Calculated properties

When Re₂WO₉ (space group P4/mmm) is calculated with PET-OMat-S (machine-learned potential), the incompressibility is 231 GPa.

When tantalum substituting for scandium (Ta(Sc)) in CuScSi (space group P31m) (site fraction 1/9) is calculated with DFT-PBE (remark: doubtful: it includes the strain energy of another functional's geometry), the ΔE_sub is 1.27 eV.